Calculated properties

Within MACE-MPA-0 (machine-learned potential), Mn4Pd4Ni intermetallic (I4/mmm) is found to have a shear modulus (Hill average) of 49.80 GPa, a Young's modulus (Hill average) of 129.3 GPa, an elastic constant C11 of 193.2 GPa, an elastic constant C12 of 53.70 GPa, an elastic constant C13 of 81.02 GPa and an elastic constant C33 of 144.0 GPa.